DFT results

Compound; Symmetry; Method; B_0 [GPa]
γ-BeCu; -; DFT (r2SCAN); 156
BeCu2Se4Ti; #111; DFT (r2SCAN); 39
GeSiO(PO4)2; P1; DFT (r2SCAN); 63
SbSn4; #164; DFT (r2SCAN); 38